DFT results

Calculations on Au incorporated on the Hf sublattice (Au_{Hf}) in ordered Hf0.5Zr0.5O2 (Pc, no. 7) (net spin 1 μB at charge 0 and 0 μB at charge -1) with r2SCAN meta-GGA (remark: this method missed its lab check) yield a transition level ε(0/1−) measured from the VBM of 0.89 eV and a transition level ε(0/1−) measured down from the CBM of 3.57 eV.